Calculated properties

Within r²SCAN+rVV10, acetylacetone (enol) adsorbed on hydroxylated α-Al2O3(1-102), with 4.1 terminal OH and 4.1 bridging OH per nm² (coverage 0.82 per nm², intact) (remark: at best metastable, as a reacted form is lower in r2SCAN+rVV10) is found to have a closest bonding distance of adsorbate O to surface Al of 1.86 angstrom and a shortest O-H···O hydrogen bond length, from the adsorbate's H to the acceptor of 1.59 angstrom.
OH on Al/Ru-terminated RuAl(110) was studied in rev-vdW-DF2, where its shortest interfacial O–Al bond, adsorbate O to surface Al equals 1.97 angstrom and its d_O–H of the adsorbed species equals 0.98 angstrom.